Computed values

CrMnTe2 [P-3m1] was studied in DFT (PBEsol), where its total magnetic moment per atom equals 1.78 μ_B/atom.
The (001) surface of CoCu [Pmmn] (5.0 Å film) was studied in DFT (PBEsol), where its total magnetic moment per atom equals 0.78 μ_B/atom.
Within DFT (PBE), the (110) surface of Heusler Ni2MnSn [Fm-3m] (6.3 Å film) is found to have a total magnetic moment per atom of 1.12 μ_B/atom.
Within DFT (PBEsol), the (010) surface of FeNiB2 [Pmc21] (7.8 Å film) is found to have a total magnetic moment per atom of 0.29 μ_B/atom.
Within DFT-LDA, a (110) slab of MnAu2Al [Fm-3m, #225] (6.8 Å thick layer) is found to have a total magnetic moment per atom of 1.04 μ_B/atom.
Fe2SeTe [P-6m2] was studied in DFT (PBE), where its total magnetic moment per atom equals 0.85 μ_B/atom.
Within DFT (PBE), Ba2MnO3 [C2/c, #15] (remark: not the ground state) is found to have a total magnetic moment per atom of 0.83 μ_B/atom.
A (10-10) film of AgTiGe (about 12 Å thick (on the ordered crystal's own axes), with Zn for the outermost Ag) was studied in r2SCAN meta-GGA, where its total magnetic moment per atom equals 0.22 μ_B/atom.